Simulation summary

Crystal; System; Method; Remark; Result
amorphous SiO2 with 1.4 free OH per nm²; etch step (*O)3SiF + HF(g) → (*O)2SiF2 + *OH (HF breaking the Si-O back bond, with a neighbouring group of the surface as the proton's relay), at the Si that starts bonded to F at 1.58, O at 1.62, O at 1.64 and O at 1.66 Å, whose 1.62 Å bond breaks, 1.45 nm² cell; rev-vdW-DF2//r2SCAN+rVV10; "r2SCAN+rVV10 missed its lab check on barriers; one patch of a glass that a learned potential made; one site of one small amorphous model; the surface is metastable, as it has a lower form"; "activation barrier (from the adsorbed state) 1.59 eV; transition-state energy (relative to the separated reactants) 1.21 eV; reverse barrier 2.20 eV"
2×1-reconstructed Si(001), otherwise H-terminated; reaction H2S(g) → SH* + H* (dissociative adsorption) at the two atoms of one dimer (bare Si and bare Si), surface cell area 2.36 nm²; r2SCAN+rVV10; this method missed its lab check on barriers; "activation barrier (from the adsorbed state) 0.06 eV; transition-state energy (relative to the separated reactants) -0.67 eV; reverse barrier (from an intermediate) 2.11 eV"